Computed values

Y2IrNi (P21/m), (010) surface, 8.1 Å film
functional: r2SCAN+rVV10
γ_surf: 1.7 J/m²

Heusler MnPd₂In, (110) face, film thickness 8.9 Å
functional: HSE06
remark: doubtful: it includes the strain energy of another functional's geometry
γ_surf: 1.1 J/m²

tetragonal Ca₃Pd₂Ag (P4/mmm), (110) face, film thickness 7.5 Å
functional: LDA
remark: doubtful: it includes the strain energy of another functional's geometry
γ_surf: 0.9 J/m²

scheelite-type SrCrO₄, (001) face, film thickness 9.2 Å
functional: MS1
remark: doubtful: it includes the strain energy of another functional's geometry
γ_surf: 0.4 J/m²

tetragonal CsRbBr₂F₂ (I4mm), (110) face, film thickness 11.8 Å
functional: r2SCAN+SOC
remark: doubtful: it includes the strain energy of another functional's geometry
γ_surf: 0.1 J/m²

tetragonal LaScPt₂Zn (I4̄m2), (100) face, film thickness 4.1 Å
functional: PET-OMAD-S (machine-learned potential)
γ_surf: 1.1 J/m²

cubic MgIr₂In (Fm3̄m), (110) face, film thickness 8.9 Å
functional: HSE06
remark: doubtful: it includes the strain energy of another functional's geometry
γ_surf: 1.9 J/m²

tetragonal SrHF (P4/nmm), (100) face, film thickness 14.3 Å
functional: LDA
remark: doubtful: it includes the strain energy of another functional's geometry
γ_surf: 0.6 J/m²

tetragonal Ba₄SnP (P4/mmm), (101) face, film thickness 9.1 Å
functional: HISS+SOC
remark: doubtful: it includes the strain energy of another functional's geometry
γ_surf: 0.3 J/m²

tetragonal BaIrGe (P4/nmm), (100) face, film thickness 6.3 Å
functional: HISS+SOC
remark: doubtful: it includes the strain energy of another functional's geometry
γ_surf: 0.8 J/m²

orthorhombic Pd₄Au₃ (Immm), (010) face, film thickness 9.9 Å
functional: r2SCAN
γ_surf: 1.5 J/m²

cubic IrRhZnSi (F4̄3m), (110) face, film thickness 6.3 Å
functional: HSEsol
remark: doubtful: it includes the strain energy of another functional's geometry
γ_surf: 1.8 J/m²

monoclinic Ba₂AuN₂ (C2/c), (010) face, film thickness 4.3 Å
functional: PBEsol
γ_surf: 0.5 J/m²

orthorhombic Sc₅Bi (Cmmm), (010) face, film thickness 7.0 Å
functional: WC
remark: doubtful: it includes the strain energy of another functional's geometry
γ_surf: 1.7 J/m²

orthorhombic CaIrIn₄ (Pmma), (001) face, film thickness 22.3 Å
functional: HSEsol
remark: doubtful: it includes the strain energy of another functional's geometry
γ_surf: 1.1 J/m²

monoclinic BaMnAs₂O₈ (C2/m), (110) face, film thickness 8.9 Å
functional: PBEsol
remark: not the ground state
γ_surf: 0.8 J/m²